DFT results

PBEsol run on rhombohedral V₂Mn₃CoSi₂ in R3m (remark: without LO-TO splitting) finished: top zone-centre optical mode = 383 cm-1
HISS run on rhombohedral MgVO₃ in R3̄, FM ordering finished: largest on-site spin moment = 0.825 μ_B
r2SCAN run on tetragonal ZrV₂N in P4/nmm finished: formation enthalpy = -1.0 eV/atom
HSE06 run on cubic Cu₃IrIn₈ in Pm3̄m finished: cell volume per atom = 21 Å3/atom
SevenNet-l3i5 (machine-learned potential) run on tetragonal MnNi₄Ge₆ in I4̄2m finished: bulk modulus B_0 = 109 GPa
r2SCAN run on rhombohedral Mg₂ScNi₉ in R3̄m, -1% (0001) biaxial strain finished: lattice strain perpendicular to the (0001) planes = 0.649 %
optB86b-vdW run on hexagonal Ti₂PtCuAl₂ in P6̄m2, uniaxial strain ∥ [11̄00]: -2.4% finished: DOS within ~0.2 eV of E_F = 0.922 states/eV per atom
r2SCAN+rVV10 run on Mo3C2 in P4/mbm finished: cell volume per atom = 11 Å3/atom
r2SCAN run on orthorhombic CrCo₂ in Pnma finished: Debye temperature from elastic constants = 624.5 K
r2SCAN run on trigonal V₂Ru in P3̄m1 finished: cell volume per atom = 13 Å3/atom
PET-MAD-S 1.6 (machine-learned potential) run on rhombohedral CdPb₃Se₂Te₂ in R3m finished: elastic tensor component C44 = 21.94 GPa, Hill-averaged Poisson ratio = 0.333, speed of sound (longitudinal, polycrystalline) = 2.892 km/s, isotropic aggregate V_S = 1.447 km/s, Debye temperature from elastic constants = 154.7 K
r2SCAN run on trigonal Ga₄NP₃ in P3m1, +2% [11̄00] uniaxial strain, lateral dimensions fixed finished: strain-induced change in total energy = 3.384 meV/atom, uniaxial tensile stress (negative in compression) = 3.063 GPa
r2SCAN+rVV10 run on monoclinic Cr₃Te₂Se₂ in C2/m finished: DOS within ~0.2 eV of E_F = 0.353 states/eV per atom, spin polarisation in the vicinity of the Fermi level = 99.72 %, largest on-site spin moment = 3.616 μ_B
MACE-MPA-0 (machine-learned potential) run on TiGa3 in Pm-3m finished: speed of sound (longitudinal, polycrystalline) = 5.013 km/s, isotropic aggregate V_S = 2.652 km/s, Debye temperature from elastic constants = 352.7 K
HSE06 run on monoclinic La₆Bi₃PSe₂ in C2/m finished: formation enthalpy = -1.7 eV/atom
r2SCAN run on cubic Cs₂NbI₆ in Fm3̄m, -1.2% (110) biaxial strain finished: cell volume per atom = 43 Å3/atom
rev-vdW-DF2 run on Au2RuBr6 in R-3 finished: frequency of the lowest Γ-point optical mode (negative values denote imaginary frequencies) = 24.28 cm-1
HSE06 run on monoclinic In₃NAsSb in Cm finished: DOS within ~0.4 eV of E_F = 0.143 states/eV per atom
HSE06 run on tetragonal SmMn₂Ge₂ in I4/mmm finished: computed bandgap energy = 0.0 eV
HISS run on tetragonal Ta₅WV₄ in P4/mmm finished: DOS within ~0.2 eV of E_F = 1.123 states/eV per atom
PBEsol run on monoclinic CaO₆Br₂ in C2/c finished: Debye temperature from elastic constants = 273.6 K
vdW-DF-cx run on rhombohedral Ni₃In₂Se₂ in R3̄m finished: DOS within ~0.2 eV of E_F = 0.576 states/eV per atom
r2SCAN run on rhombohedral Hg₄SnSe₂Te₃ in R3̄m (remark: doubtful) finished: DOS within ~0.2 eV of E_F = 0.334 states/eV per atom
LDA run on monoclinic Rb₂AuCuSe₂ in C2/m finished: cell volume per atom = 31 Å3/atom